Calculations on SrNiRu₂O₈ [C2/m] with r2SCAN+U yield a bandgap pressure coefficient αP of -63.4 meV/GPa, a calculated bandgap volume deformation potential αV of 2.16 eV, a calculated aV (lowest direct gap) of 2.17 eV, a logarithmic derivative of the magnetic moment with respect to volume of 0.17 and a bulk modulus of 34.0 GPa. With r²SCAN, we obtain for Tm₆UO₁₂ [R-3] a B/G of 2.38, a longitudinal speed of sound of 5.11 km s⁻¹, a transverse wave speed cT of 2.65 km s⁻¹, an average speed of sound of 2.97 km s⁻¹, a TD of 372 K and an amorphous limit of the lattice thermal conductivity of 1.0 W/m-K. Calculations on Mg4Zr5 [I4/mmm] with r²SCAN yield a magnesium electric field gradient (Vzz) of 0.22 ×10²¹ V/m², an EFG asymmetry parameter η at the Mg site of 0.32, a Mg quadrupolar coupling magnitude of 1.06 MHz and a highest zero-field quadrupole resonance frequency of the Mg nuclei of 0.311 MHz. With HSE, we obtain for VOSe [P3m1] a calculated band gap of 0.0 eV. Calculations on Ni4PtIn [F-43m] with r²SCAN yield a density of electronic states at εF of 0.79 per eV per atom. With r2SCAN+rVV10 shifted to the HSE06 gap, we obtain for Ag2HgSeBr2 [Cmc21] a long-wavelength index of refraction of 2.34, a high-frequency dielectric constant of 5.47, a n at 589 nm of 2.50, a long-wavelength birefringence of 0.061, a Δn at 589 nm of 0.070 and a lowest photon energy with direct absorption coefficient α_dir ≥ 1 μm⁻¹ of 2.49 eV. Calculations on IrSi3P2 [P1] with r²SCAN yield an electron density-of-states effective mass of 0.49 mₑ, an effective density of states in the conduction band at room temperature of 8.7e+18 cm⁻³, a ΔE to next CB of 1.04 eV, an effective hole mass of 0.59 mₑ, a m*_DOS,h of 0.93 mₑ and a valence band effective density of states Nv at room temperature of 2.2e+19 cm⁻³. Calculations on TaPtAl [I4mm] with r²SCAN yield a calculated SOC-corrected band gap of 0.00 eV. Calculations on CaMgIr2Ga2 [P-3m1] with r²SCAN yield a D(EF) with spin-orbit interaction of 0.33 per eV per atom. Calculations on Fe₅Pt₆Zn [C2/m] with r²SCAN yield a Pt spin moment magnitude (with SOC) of 0.37 Bohr magnetons and a net μ_spin (SOC) of 18.12 μB per formula unit. Calculations on GdY₂PtAu₂In₃ [Amm2] with r²SCAN yield a density of electronic states at εF of 0.41 per eV per atom. Calculations on Ca2CoRhSn4 [Amm2] with r²SCAN yield an average volume of calcium atoms by Bader partitioning of 14.1 Å3, an average volume of cobalt atoms by Bader partitioning of 17.4 Å3, an average volume of rhodium atoms by Bader partitioning of 23.0 Å3 and an average volume of tin atoms by Bader partitioning of 26.4 Å3. With r²SCAN, we obtain for Ca₂GaSbO₆ [P2₁/c] a stiffness coefficient c44 of 117 GPa, a stiffness coefficient c55 of 97.3 GPa, a stiffness coefficient c66 of 76.5 GPa, a stiffness coefficient c15 of 6.0 GPa, a stiffness coefficient c25 of 4.7 GPa and a stiffness coefficient c35 of -7.4 GPa. With r2SCAN+U, we obtain for ZnFeO(BO₃) [Pmc2₁] a bandgap pressure coefficient αP of 4.4 meV/GPa, a calculated bandgap volume deformation potential αV of -0.73 eV, a calculated aV (lowest direct gap) of -0.54 eV, a logarithmic derivative of the magnetic moment with respect to volume of 0.08 and a bulk modulus of 167 GPa. With r²SCAN, we obtain for La₃RhIr₂Sn₃ [P-62m] (remark: metallic, and in good metals electrons carry most of the heat) a B/G of 2.76, a longitudinal speed of sound of 3.98 km s⁻¹, a transverse wave speed cT of 1.97 km s⁻¹, an average speed of sound of 2.21 km s⁻¹, a TD of 231 K and an amorphous limit of the lattice thermal conductivity of 0.54 W/m-K. With r²SCAN, we obtain for La2Rh3GaGe4 [P-4m2] an average volume of lanthanum atoms by Bader partitioning of 21.2 Å3, an average volume of rhodium atoms by Bader partitioning of 20.4 Å3, an average volume of gallium atoms by Bader partitioning of 16.6 Å3 and an average volume of germanium atoms by Bader partitioning of 17.5 Å3.